Computed values

We ran r2SCAN meta-GGA on KNaTa2O6 (Amm2) and found that its cell length a is 7.926 Å, its b-axis length is 5.614 Å and its unit cell dimension c is 5.619 Å.
When I_S (site 3 of 6) in Bi3InS6 (No. 8) (1 in 18) is calculated with r2SCAN+D3(BJ), the cell length a is 6.877 Å, the b-axis length is 3.995 Å, the unit cell dimension c is 19.18 Å, the average of the 3 shortest interatomic distances from the doping site is 3.213 Å and the volume change per atom is 4.005 %.
When SrAg6F8 (R-3) is calculated with DFT (PBEsol), the cell length a is 9.179 Å and the unit cell dimension c is 9.415 Å.
We ran r2SCAN+D3(BJ) on Nb substituting for Si in CdI2-type SiS2 (P-3m1) (6.25% Nb) and found that its cell length a is 3.299 Å, its unit cell dimension c is 5.851 Å, its average of the 6 shortest interatomic distances from the doping site is 2.457 Å and its volume change per atom is 1.418 %.
When In2AlSb3 (No. 8) is calculated with r2SCAN meta-GGA, the cell length a is 7.867 Å, the b-axis length is 13.62 Å and the unit cell dimension c is 4.539 Å.
When Ti_Sc (site 3 of 4) in Y2Sc4O9 (No. 8) (1 in 8) is calculated with HSE06 hybrid DFT, the cell length a is 13.45 Å, the b-axis length is 3.283 Å, the unit cell dimension c is 8.156 Å, the average of the 6 shortest interatomic distances from the doping site is 2.100 Å and the volume change per atom is -0.689 %.
We ran r2SCAN meta-GGA on C_N (site 1 of 7) in Ga2Al5N7 (No. 160) (14.3% C) and found that its cell length a is 3.122 Å, its unit cell dimension c is 54.38 Å, its average of the 4 shortest interatomic distances from the doping site is 1.991 Å and its volume change per atom is 2.110 %.
When Cl_Te (next to 4 Hg) in HgZnSTe (No. 115) (1 in 8) is calculated with r2SCAN meta-GGA, the cell length a is 4.208 Å, the unit cell dimension c is 12.26 Å, the average of the 4 shortest interatomic distances from the doping site is 2.918 Å and the volume change per atom is 0.245 %.
We ran DFT (PBEsol) on YPd5Te (No. 123) and found that its cell length a is 4.118 Å and its unit cell dimension c is 7.347 Å.
We ran rVV10 on Ge substituting for Ta (site 1 of 2) in 4Hb-TaS2 (P63/mmc) (1 in 12) and found that its cell length a is 3.424 Å, its unit cell dimension c is 23.73 Å, its average of the 6 shortest interatomic distances from the doping site is 2.512 Å and its volume change per atom is 1.662 %.
When Ga substituting for Mg in Mg2C (Fm-3m) (1 in 16) is calculated with r2SCAN meta-GGA, the cell length a is 5.396 Å, the average of the 4 shortest interatomic distances from the doping site is 2.291 Å and the volume change per atom is -1.015 %.
As measured, SnO (P4/nmm) has a = 3.793 Å (litharge type (B10)). When α-tin monoxide is calculated with r2SCAN+D3(BJ), the cell length a is 3.795 Å and the unit cell dimension c is 4.784 Å.